Computed values

BaPb2Ti2O7 (R32)
functional: r²SCAN
Ti 3d orbital occupancy per atom: 2.1
occupied Ti 3d band centre relative to the VBM: -2.71 eV
O 2p orbital occupancy per atom: 4.9
occupied O 2p band centre relative to the VBM: -2.04 eV